Computed values

Formula & Space group & System & Method & Remark & Formation energy [eV] \\
\hline
Si3C & P3m1 & neutral O interstitial, 36-atom cell, Si-rich & DFT-LDA & doubtful: it includes the strain energy of another functional's geometry & -3.47 \\
Cu & Fm-3m & neutral H interstitial, 27-atom cell, from the pure elements & PBE+D3(BJ) & doubtful: it includes the strain energy of another functional's geometry & 0.25 \\
Zr4CN3 & P4/mmm & Va_Zr^{×} defect (site 3 of 3), referenced to the elemental phases, 32 atoms per supercell, biaxial ε_∥ = +2.4% in (001) & PET-OMat-S (machine-learned potential) & - & 4.43 \\
Zr3CN2 & P-1 & neutral Zr vacancy (next to 2 C and 4 N), 24-atom cell, from the pure elements & PET-MAD-S 1.6 (machine-learned potential) & - & 4.97 \\
TaW5Mo2 & Pm & neutral W vacancy (next to 2 Mo, 2 Ta and 4 W), 32-atom cell, from the pure elements & r²SCAN & - & 4.14 \\
WMoCuAl5 & P4/mmm & Va_Cu^{×} defect, relative to the pure elements, supercell of 32 atoms & r²SCAN & doubtful: it includes the strain energy of another functional's geometry & 1.54 \\
AlIr & R-3m & neutral H interstitial, 32-atom cell, Al-rich & DFT-LDA & - & 0.45 \\
Tl3NbS2Se2 & Fmm2 & Va_S^{×} defect, relative to the pure elements, supercell of 32 atoms & PET-OMat-S (machine-learned potential) & - & 3.25 \\
GaAl5N6 & Cm & neutral Al interstitial, 36-atom cell, from the pure elements & GGA-PBE & - & 7.97 \\
Ti3MoN2 & Imm2 & neutral Ti interstitial, under -3% of biaxial strain in the (001) plane ({001} on the underlying tetragonal axes), 30-atom cell, from the pure elements & GGA-PBE & - & 2.97 \\
magnesium metagermanate (MgGeO3) & C2/m & Va_O^{×} defect (next to 3 Ge and 1 Mg), relative to the pure elements, supercell of 30 atoms & PBE+D3(BJ) & doubtful: it includes the strain energy of another functional's geometry & 4.26 \\
ZrTi2GeO8 & Pm & Ge_Ti^{×} defect (site 2 of 2), relative to the pure elements, supercell of 24 atoms & GGA-PBEsol & - & 4.44 \\
In2PAs & P3m1 & As_P^{×} defect, relative to the pure elements, supercell of 36 atoms & PET-OMat-S+D3(BJ) (machine-learned potential) & - & 0.03 \\
SnGeO4 & Pmn21 & neutral Ge vacancy, 24-atom cell, from the pure elements & GGA-PBEsol & - & 11.64 \\
HfZrCN & R3m & Va_Hf^{×} defect, relative to the pure elements, supercell of 28 atoms & rSCAN & doubtful: it includes the strain energy of another functional's geometry & 5.60 \\
GST124 (GeSb2Te4) & R-3m & Va_Sb^{×} defect, relative to the pure elements, supercell of 28 atoms & r²SCAN & - & 0.42 \\
YSc5N6 & P2/m & Va_N^{×} defect (site 3 of 4), relative to the pure elements, supercell of 24 atoms & r²SCAN & - & 4.07 \\
Hf3ZrO8 & Pmm2 & Va_O^{×} defect (site 1 of 6), relative to the pure elements, supercell of 48 atoms & r²SCAN & - & 6.23 \\
NaZnAs & P4/nmm & Va_Zn^{×} defect, referenced to the elemental phases, 24 atoms per supercell, biaxial ε_∥ = +2.25% in (001) & GGA-PBEsol & - & 1.28 \\
B2 TiZn & Pm-3m & Zn_Ti^{×} defect, 32-atom cell, Zn-rich growth conditions & AM05 & doubtful: it includes the strain energy of another functional's geometry & 0.25 \\
Pt5S2Se8 & P1 & Va_S^{×} defect (site 2 of 2), relative to the pure elements, supercell of 30 atoms & rVV10 & - & 1.77 \\
scandium oxysulfide (Sc2O2S) & P63/mmc & Va_O^{×} defect, relative to the pure elements, supercell of 30 atoms & optB88-vdW & doubtful: it includes the strain energy of another functional's geometry & 6.30 \\
Sb2STe2 & P1 & Te_Sb^{×} defect (site 3 of 6), relative to the pure elements, supercell of 30 atoms & PBE+D3(BJ) & - & 0.95 \\
ZrTiN & Pmn21 & Va_Zr^{×} defect, relative to the pure elements, supercell of 24 atoms & PET-OMat-S (machine-learned potential) & - & 3.32 \\